DFT results

## hexagonal WC in P-6m2, no. 187, (11-20) slab, slab thickness = 4.4 Å
GGA-PBE results
DOS near EF (about ±0.2 eV): 0.769 states/eV per atom